{"compound": "Ni₂TaTe₃", "space_group": "P2₁/m", "system": "r²SCAN geometry, b < a < c setting", "method": "LAK + Boltzmann transport with a constant mean free path", "remark": "not checked against measurements; without dispersion, so weakly bound layers or chains may lie too far apart", "transverse orbital magnetoresistance Δρ/ρ at Bλ = 100 T nm (averaged over three axes) [%]": 2.7, "transverse orbital magnetoresistance Δρ/ρ at Bλ = 1000 T nm (averaged over three axes) [%]": 71, "ordinary (orbital) longitudinal magnetoresistance averaged over three axes at a field–mean-free-path product of 100 T nm [%]": 2.3, "ordinary (orbital) longitudinal magnetoresistance averaged over three axes at a field–mean-free-path product of 1000 T nm [%]": 47}
{"compound": "metallic rhodium (Rh)", "space_group": "Fm-3m", "system": "silicon replacing rhodium at the intrinsic stacking fault on the (111) plane", "method": "r²SCAN", "remark": "this method missed its lab check", "change in fault energy per 1% of sites, estimated for a dilute random solid solution [mJ/m²]": -9.4}
{"compound": "zirconium trialuminide (Al₃Zr)", "space_group": "I4/mmm", "system": "Zrᵢ, D0_23 phase, most stable open-site configuration found, dumbbells excluded", "method": "RPBE + dilute-defect thermodynamics with r²SCAN vibrations", "remark": "not checked against measurements", "log10 of the equilibrium defect site fraction (per lattice site) at 400 °C, on-stoichiometry": -25.3, "log10 c_eq (per lattice site) at 400 °C, Al-rich by 0.2 at.%": -32.5, "log10 c_eq (per lattice site) at 400 °C, Zr-rich by 0.2 at.%": -19.5}
{"compound": "aqueous Si–O hydrolysis (cluster: Si(OSiH₃)₂F-OSiH₃, model for: SiO₂, reagent: H2O, assisting species: NH₃)", "system": "3 additional explicit H₂O, etchant at 1 mol L⁻¹, associative reaction path", "method": "PBE0-D3(BJ)/SMD//B3LYP-D4", "remark": "this method missed its lab check", "maximum Gibbs energy rise from the reactants or any minimum to a later transition state at 25 °C [kJ mol⁻¹]": 61.1, "log10(k_Eyring/s⁻¹) per bond at 25 °C with 1 mol/L etchant": 2.1}
{"compound": "4H-carborundum", "system": "Oᵢ–F_C center, charge-state-specific ground-state geometry", "method": "r²SCAN", "remark": "not checked against measurements", "minimum principal component of the elastic dipole tensor for q = 0 (positive = expansive) [eV]": 8.9, "median of the three elastic dipole tensor eigenvalues for the defect with charge 0 (positive when the crystal tends to expand) [eV]": 13.5, "largest eigenvalue of the defect force-dipole tensor at charge 0 (positive when the defect expands the lattice) [eV]": 22.6}
{"compound": "pristine (001) facet of monoclinic-phase WO₃", "system": "ordered monolayer of the thiol C11H24OS (R-SH → RS* + H*, R = 11-hydroxyundecyl, H* on a surface anion)", "method": "optB88-vdW on rev-vdW-DF2 geometries", "remark": "not checked against measurements; a small difference, which magnifies errors; at one density or more, protons moved, so the layer isn't quite the equation's product", "incremental reaction energy per added molecule (1.84 → 3.69 nm⁻², negative if exothermic) [eV]": -2.6}
{"compound": "a-InGaZnO₄ (cooling rate 3 K/ps)", "system": "O atom (bonded to 3 In; 3.84 Å from the defect) at an O vacancy holding two H (charge 0; as two H on metals; the missing O was bonded to 1 In, 1 Ga and 2 Zn; nearest metals Ga at 1.9 Å, Zn at 2.2 Å, In at 2.4 Å, Zn at 2.5 Å and Ga at 3.5 Å)", "method": "r²SCAN", "remark": "not checked against measurements; a learned potential made the glass; with the core hole its sign may differ", "initial-state O 1s core-level shift (CLS) from the mean O binding energy in the defect-free film [eV]": -0.56, "O 1s binding energy shift in the initial-state approximation, relative to the same atom without the defect [eV]": 0.00}
{"compound": "180-degree domain wall lying in (010) in ferroelectric Pca21 Hf₀.₅Zr₀.₅O₂", "system": "with the tetragonal pattern kept and the polar layers in register, cations ordered in planes that alternate along c", "method": "r²SCAN+rVV10", "remark": "not checked against measurements", "calculated band gap (of a single domain, on the supercell's k-mesh) [eV]": 4.51, "calculated band gap (with the walls, on the supercell's k-mesh) [eV]": 4.44, "valence band maximum relative to that of a single domain [eV]": 0.09, "CBM relative to the single-domain CBM [eV]": 0.01}